{"formula": "ordered In0.5Ga0.5Se", "sg": "P-3m1, trigonal", "case": "(0001) in-plane biaxial strain of -2.4%", "xc": "PET-OMAD-S+D3(BJ) (machine-learned potential)", "remark": "without LO-TO splitting", "highest optical phonon frequency at Γ [cm-1]": 279}
{"formula": "Cd2SSe", "sg": "P3m1", "xc": "PET-MAD-S 1.6 (machine-learned potential)", "remark": "without LO-TO splitting", "highest optical phonon frequency at Γ [cm-1]": 260}
{"formula": "AgCu3O2", "sg": "R-3m", "xc": "DFT-PBEsol", "remark": "without LO-TO splitting", "highest optical phonon frequency at Γ [cm-1]": 626}
{"formula": "ordered Hf0.5Zr0.5N", "sg": "P4/mmm, tetragonal", "xc": "DFT-PBEsol", "remark": "without LO-TO splitting", "highest optical phonon frequency at Γ [cm-1]": 520}
{"formula": "TiCrC", "sg": "R3m", "xc": "MACE-MPA-0 (machine-learned potential)", "remark": "without LO-TO splitting", "highest optical phonon frequency at Γ [cm-1]": 519}
{"formula": "GeO10Zr4", "sg": "Immm, orthorhombic", "xc": "rigid-ion Morse (force field)", "remark": "without LO-TO splitting", "highest optical phonon frequency at Γ [cm-1]": 912}
{"formula": "ordered GaP0.25Sb0.75", "sg": "P-4m2, tetragonal", "xc": "SevenNet-0+D3(BJ) (machine-learned potential)", "remark": "without LO-TO splitting", "highest optical phonon frequency at Γ [cm-1]": 301}
{"formula": "1T-palladium ditelluride", "xc": "MACE-MPA-0 (machine-learned potential)", "remark": "without LO-TO splitting", "highest optical phonon frequency at Γ [cm-1]": 154}
{"formula": "HfS4Sn", "sg": "P21/m, monoclinic", "xc": "DFT-PBEsol", "remark": "without LO-TO splitting", "highest optical phonon frequency at Γ [cm-1]": 331}
{"formula": "Al3N4W", "sg": "P2/m, monoclinic", "xc": "PET-OMat-S (machine-learned potential)", "remark": "without LO-TO splitting", "highest optical phonon frequency at Γ [cm-1]": 687}
{"formula": "AgAl2Cu", "sg": "P-6m2, hexagonal", "case": "(0001) in-plane biaxial strain of -1.5%", "xc": "PET-MAD-S 1.6 (machine-learned potential)", "remark": "without LO-TO splitting", "highest optical phonon frequency at Γ [cm-1]": 288}
{"formula": "Co3IrSi4", "sg": "R3, rhombohedral", "case": "uniaxially strained by -1% along [0001]", "xc": "SevenNet-0 (machine-learned potential)", "remark": "without LO-TO splitting", "highest optical phonon frequency at Γ [cm-1]": 411}